Q: What does PET-MAD-S 1.6 (machine-learned potential) give for HfVB2 (Pmc2_1)?
A: The wavenumber of the lowest-lying optical phonon at the Brillouin zone centre (negative if imaginary) is 141.6 cm^-1.

Q: What does GGA-PBEsol give for Ti4C3 (R3m)?
A: The mass density is 4.775 g cm⁻³, the ⟨dNN⟩ is 2.082 Å, the lattice parameter a is 3.062 Å, the lattice parameter c is 29.23 Å and the mean distance between the Ti site and its first-shell neighbors is 2.132 Å.